First-principles data

Calculations on the PbSiGe₂ (11-20) surface (space group P3m1) (slab thickness = 4.2 Å) with PBE yield a mean distance to the nearest neighbour of 2.521 Å, a distance between the film's outermost nuclei of 3.156 Å and a shortest distance between two atoms of 2.379 Å.

Calculations on the Ga₄AlP₄As (11-20) surface (space group R3m) (slab thickness = 5.8 Å) with WC yield an ionization potential of 5.32 eV.